DFT results

According to HSE06 hybrid DFT, zircon-type YVO4(100) surface (10.7 Å film) has an ionization potential of 8.4 eV.